crystal; case; functional; quadrupole coupling eQVzz/h of ⁷³Ge [MHz]; net spin on the atom (in its Voronoi cell) [electrons]
tetragonal GeO2; substitutional Al on the Ge site paired with substitutional Ga on the Ge site, charge -1, spin 1/2, about Cs symmetry, nucleus: Ge with 6 O at 1.83 to 1.95 Å, 1.95 Å from the atom with the most spin; r2SCAN on HSE06 geometries; 19.1; -0.008